Calculated properties

hybrid DFT (HSE06) run on In4GaP4As (I-4m2), (100) surface, 6.2 Å film (remark: doubtful: it includes the strain energy of another functional's geometry) finished: γ_surf = 0.71 J/m^2
DFT (r2SCAN) run on Ag3SiTe4 (I-42m), (100) surface, 15.4 Å film finished: γ_surf = 0.37 J/m^2
hybrid DFT (HSE06) run on Nb₃MoN₄ (Amm2, #38) (remark: doubtful: it includes the strain energy of another functional's geometry) finished: enthalpy of formation = -1.10 eV atom⁻¹
r2SCAN+D3(BJ) run on TaMo₂ReSe₈ (Pmm2, #25) finished: enthalpy of formation = -0.66 eV atom⁻¹
DFT-PBEsol run on ScAu₅ (C2/m, #12) finished: bulk modulus K = 154 GPa
DFT-PBEsol run on CuGa2AsS2 (I-4m2), Ge substituting for Ga, 1 in 10 (remark: doubtful: the moment doesn't fit the electron count, so bands are partly filled on this k-mesh) finished: reflectivity at 589 nm = 31.74 %, n at 589 nm = 3.417, imaginary refractive index (589 nm) = 0.716, n at 193 nm = 1.662, imaginary refractive index (193 nm) = 2.497
DFT (r2SCAN) run on La2Au3AgSi4 (P-4m2), In substituting for Au (5-fold site), 1 in 12 finished: density of electronic states g(E) within roughly 0.4 eV on either side of the Fermi level = 0.291 states/eV per atom
hybrid DFT (HSE06) run on Nb₂Al (I4/mcm, #140), neutral vacancy on the Nb sublattice, 24-atom cell, Nb-rich growth conditions (remark: doubtful: it includes the strain energy of another functional's geometry) finished: formation enthalpy = 3.36 eV
DFT (r2SCAN) run on (100) Ta₂VRu₅ surface (Pbam, #55), 5.3 Å thick layer finished: theoretical energy gap = 0.00 eV
hybrid DFT (HSE06) run on RbLiZnO2 (I-4m2) finished: atomic volume = 14.2 Å³/atom
DFT-PBEsol run on CaPb3 (Pm-3m), neutral Ca vacancy, 32-atom cell (remark: doubtful) finished: density of electronic states g(E) within roughly 0.4 eV on either side of the Fermi level = 0.519 states/eV per atom
r2SCAN+D3(BJ)-ATM run on 2H-molybdenum(IV) selenide, Ge dopant on a Mo site, 1 of 8 replaced (remark: doubtful: the moment doesn't fit the electron count, so bands are partly filled on this k-mesh) finished: total spin magnetic moment of the cell = 1 μ_B, largest atomic spin magnetic moment = 0.250 μ_B
WC run on (110) TiNb₂C₂ surface (C2/c, #15), 17.8 Å thick layer (remark: doubtful: it includes the strain energy of another functional's geometry) finished: γ_surf = 3.36 J/m^2
DFT-PBEsol run on MgZn₅S₅Se (P3m1, #156), neutral vacancy on the Se sublattice, 48-atom cell, chemical potentials of the pure elements finished: formation enthalpy = 3.42 eV
optB88-vdW run on Cu2Al3 (P-3m1), Ga substituting for Cu, 1 in 12 finished: density of electronic states g(E) within roughly 0.4 eV on either side of the Fermi level = 0.304 states/eV per atom
r2SCAN-L run on (112̄0) Na₄AgI₅ surface (R3̄m, #166), 8.9 Å thick layer finished: conduction band minimum below the vacuum level = 2.33 eV
DFT (r2SCAN) run on Mg2CdHgSe4 (I-42m), Ga substituting for Hg, 1 in 4 finished: a = 6.079 Å, c lattice constant = 11.94 Å, mean distance between the dopant and its 4 nearest neighbours = 2.521 Å, volume change per atom = -0.345 %
r2SCAN+D3(BJ) run on VIr₇ (Fm3̄m, #225), neutral vacancy on the Ir sublattice (next to 10 Ir and 2 V), 32-atom cell, Ir-rich growth conditions finished: formation enthalpy = 2.69 eV
DFT (r2SCAN) run on Ga₅AlP₃As₃ (P3m1, #156), neutral vacancy on the As sublattice (site 1 of 3), 36-atom cell, chemical potentials of the pure elements (remark: doubtful) finished: formation enthalpy = 3.71 eV
hybrid DFT (HSE06) run on GaAlNSb (Cc, #9), O dopant on a N site, 1 of 8 replaced finished: theoretical maximum bandgap in the neighbourhood of the Fermi energy = 0.329 eV, theoretical occupied-unoccupied gap = 0.000 eV
DFT (r2SCAN) run on MgAg2Zn (Fm-3m), (110) surface, 11.3 Å film finished: γ_surf = 0.97 J/m^2
DFT (r2SCAN) run on cesium strontium trifluoride (CsSrF₃) (R3̄c, #167), K dopant on a Cs site, 1 of 6 replaced finished: a = 6.706 Å, c lattice constant = 16.25 Å, mean distance between the dopant and its 3 nearest neighbours = 2.689 Å, volume change per atom = -1.623 %
rMS-RPBEl run on Cd₂MnHgTe₄ (Pmm2, #25), Bi dopant on a Mn site, 1 of 4 replaced (remark: doubtful: it includes the strain energy of another functional's geometry) finished: substitution energy = 1.73 eV
hybrid DFT (HSE06) run on FrY2F7 (Cmmm) finished: a = 7.023 Å, b lattice parameter = 11.72 Å, c lattice constant = 4.407 Å
hybrid DFT (HSE06) run on fluorite-type PtIn₂, Pb dopant on an In site, 1 of 16 replaced finished: substitution energy = 0.65 eV
DFT (r2SCAN) run on KBiSTe (R3m, #160), neutral antisite Bi on the S sublattice, 28-atom cell, chemical potentials of the pure elements finished: formation enthalpy = 2.70 eV
DFT (r2SCAN) run on Zr₃Pt₂AuAl₃ (P6̄2m, #189) finished: a = 6.835 Å, c lattice constant = 4.012 Å, density = 9.633 g/cm³, nearest-neighbor distance averaged over all atoms = 2.691 Å, shortest interatomic distance d_min = 2.594 Å
DFT (r2SCAN) run on Cs₂K₂SnGeF₁₂ (C2, #5) finished: formation energy referenced to the P312 phases of CsKSnF₆ and CsKGeF₆ = 0.837 meV atom⁻¹
DFT (LDA) run on NbP2 (C2/m), (110) surface, 12.0 Å film (remark: doubtful: it includes the strain energy of another functional's geometry) finished: γ_surf = 1.92 J/m^2
DFT (r2SCAN) run on HfPtNiIn (F-43m) finished: atomic volume = 16.6 Å³/atom
DFT (r2SCAN) run on Sc₂Cu₂Zn₃ (C2/m, #12), Al dopant on a Zn site (12-fold site), 1 of 12 replaced finished: a = 9.096 Å, b lattice parameter = 4.124 Å, c lattice constant = 6.349 Å, mean distance between the dopant and its 12 nearest neighbours = 2.817 Å, volume change per atom = 0.447 %
TASK run on Be₆Mn₈Si₆O₂₄SeS (P23, #195) (remark: not the ground state) finished: m_e* = 0.45 m₀